First-principles data

Calculations on a Hf atom (bonded to 4 N, and to 2 O of the surface) of intact adsorbed Hf(NMe2)4 on bare monoclinic HfO2(001) (coverage 0.95 per nm²) with HSE06 ΔSCF on r²SCAN+rVV10 geometries (remark: not checked against measurements; the surface is metastable, as it has a lower form; partly dissociated, with a bond stretched by over 18%; includes a rearrangement of the slab; less sure for a transition metal in a compound) yield a Hf 4f7/2 binding energy shift relative to Hf bonded to 4 N in gas-phase Hf(NMe2)4 of 0.83 eV.